The reaction O-H* + Hf(MeCp)2Me2 → O-Hf(MeCp)Me2* + MeCpH (Hf(MeCp)2Me2 = dimethylbis(methylcyclopentadienyl)hafnium) at a full inhibitor layer of acetylacetone (enol) (bound by Hacac + OH* → C5H7O2* + H2O; 3.3 per nm²), less one molecule per cell, on amorphous HfO2 with 6.7 OH per nm² (1.19 nm² cell, gas at 10 Pa) was studied in transition-state theory on rev-vdW-DF2//r²SCAN+rVV10 (remark: not checked against measurements; from a constrained structure, not a true saddle; one patch of a glass that a learned potential made; with estimated vibrations), where its common logarithm of the forward reaction rate coefficient (per second, from the adsorbed state) at 250 °C equals -27.1. Within rev-vdW-DF2//r²SCAN+rVV10, the reaction Ru(tmm)(CO)3 → C7H5O3Ru* + H* (by C-H scission; Ru(tmm)(CO)3 = tricarbonyl(trimethylenemethane)ruthenium) at a full inhibitor layer of 1-octanethiol (bound by OctSH → C8H17S* + ½ H2; 5.7 per nm²), less one molecule per cell, on clean (0001) facet of Ru (1.57 nm² of surface per supercell) (remark: not checked against measurements; the inhibitors move aside, over an unknown barrier; the reference layer relaxed to a lower form) is found to have a reaction energy to the adsorbed products, relative to the separated reactants of 0.57 eV. Within transition-state theory on r²SCAN+rVV10, tetraisopropoxohafnium adsorbed on a full inhibitor layer of aniline (bound by aniline → C6H6N* + ½ H2; 2.7 per nm²) on clean (110) facet of W (1.48 nm² of surface per supercell) (remark: not checked against measurements; with estimated vibrations) is found to have an activation energy for molecular desorption from the Arrhenius equation at 250 °C of 1.26 eV, a log10(A_des / s⁻¹) for molecular desorption at 250 °C of 19.9, a log10(k_des/s⁻¹) for molecular desorption at 150 °C of 4.8, a log10(k_des/s⁻¹) for molecular desorption at 250 °C of 7.7 and a log10(k_des/s⁻¹) for molecular desorption at 350 °C of 9.6. Within transition-state theory on optB88-vdW//r²SCAN+rVV10, the reaction O-H* + RuCpEt(CO)2 → O-RuEt(CO)2* + CpH (RuCpEt(CO)2 = dicarbonyl(cyclopentadienyl)(ethyl)ruthenium) at a full inhibitor layer of bis(dimethylamino)dimethylsilane (bound by SiMe2(NMe2)2 + H* → SiC4H12N* + C2H7N; 2.1 per nm²) on amorphous SiO2 with 4.1 OH per nm² (1.45 nm² cell, gas at 10 Pa) (remark: not checked against measurements; an unconfirmed saddle; one patch of a glass that a learned potential made; the separated products may be too high; the slab has a lower form; with estimated vibrations) is found to have a log10 of the site-normalised net rate (s⁻¹) at 150 °C, parallel reactions not considered of -17.5, a log10 of the site-normalised net rate (s⁻¹) at 250 °C, parallel reactions not considered of -14.6 and a log10 of the site-normalised net rate (s⁻¹) at 350 °C, parallel reactions not considered of -12.5. Within r²SCAN+rVV10, H2 adsorbed on a full inhibitor layer of butyltrihydroxysilane (bound by Si(nBu)(OH)3 → SiC4H11O3* + ½ H2; 5.6 per nm²) on clean (100)-oriented TiN surface (1.78 nm² of surface per supercell) is found to have a shortest H–H distance between the molecule and the surface of 2.63 Å and a net Bader charge on the adsorbed molecule of 0.00 e. The reaction [C4H9S]* + Ru(PhEt)(Et-chd) → [C4H9S]Ru(PhEt)* + Et-chd (Ru(PhEt)(Et-chd) = (1-ethyl-1,4-cyclohexadiene)(ethylbenzene)ruthenium) at a full inhibitor layer of butanethiol (bound by BuSH → C4H9S* + ½ H2; 6.1 per nm²) on bare Cu(111) (1.48 nm² cell, gas at 10 Pa) was studied in transition-state theory on optB88-vdW//r²SCAN+rVV10 (remark: not checked against measurements; from a constrained structure, not a true saddle; its electronic state is in doubt; with estimated vibrations), where its common logarithm of the forward reaction rate coefficient (per second, from the adsorbed state) at 250 °C equals -59.0.